Computed values

- Ni-doped (10-13)[1-210] symmetric tilt grain boundary in hcp Ru, on Ru sites, solute coverage 2.25 atoms/nm²: r2SCAN closest Ni-Ru approach 2.49 angstrom, net atomic charge of the Ni solute from Bader analysis 0.01 e, segregation-induced normal expansion of the grain boundary, relative to the undecorated boundary -0.04 angstrom